SCAN+rVV10 gives triclinic ordered Ta0.75Nb0.25P2 (P1, triclinic) (remark: doubtful: it includes the strain energy of another functional's geometry) an energy of mixing from NbP2 and TaP2 in the C2/m structure of -0.367 meV/atom.
HSE06 gives triclinic ordered Ta0.25Nb0.75P2 (P1, triclinic) (remark: doubtful: it includes the strain energy of another functional's geometry) an energy of mixing from NbP2 and TaP2 in the C2/m structure of -0.160 meV/atom.